Simulation summary

compound & space group & system & method & result & expt. \\
\hline
Cs3TeO4Cl & P-43m, #215 & - & HSE06+BSE & binding energy of the lowest zero-momentum exciton 2.801 eV; energy of the first bright exciton 3.297 eV & - \\
tellurium(IV) oxide & Fdd2, #43 & - & HSE06+BSE & binding energy of the lowest zero-momentum exciton 0.621 eV; energy of the first bright exciton 4.574 eV; n(589 nm) with excitonic effects 2.297 & TeO2 (P41212): refractive index 2.37 (single crystal) \\
ZnN6 & C2, #5 & +3% strain applied along the [100] axis & HSE06+BSE & binding energy of the lowest zero-momentum exciton 2.278 eV; n(589 nm) with excitonic effects 1.849 & - \\
AlMnF5 & Immm, #71 & +1.6% isotropic strain within the (100) plane & HSE06+BSE & binding energy of the lowest zero-momentum exciton 2.377 eV; n(589 nm) with excitonic effects 1.402 & - \\
reidite-type hafnium(IV) silicate & - & - & HSE06+BSE & binding energy of the lowest zero-momentum exciton 0.872 eV; energy of the first bright exciton 5.995 eV; n(589 nm) with excitonic effects 2.053 & - \\
BBr3 & P63/m & at 3 GPa & HSE06+BSE & binding energy of the lowest zero-momentum exciton 1.740 eV; energy of the first bright exciton 4.275 eV; n(589 nm) with excitonic effects 2.074 & - \\
BN & P-6m2 & +1.5% uniaxial strain along [0001], other dimensions held & HSE06+BSE & binding energy of the lowest zero-momentum exciton 0.718 eV; energy of the first bright exciton 5.107 eV; n(589 nm) with excitonic effects 2.168 & unstrained BN (4-coordinated): refractive index 2.117 (at 589 nm); unstrained BN (hexagonal, P63/mmc): exciton binding energy 130 meV \\
BaHfV2O8 & P-3m1 & +1% biaxial strain in the (10-10) plane & HSE06+BSE & binding energy of the lowest zero-momentum exciton 1.330 eV; energy of the first bright exciton 3.338 eV; n(589 nm) with excitonic effects 2.042 & - \\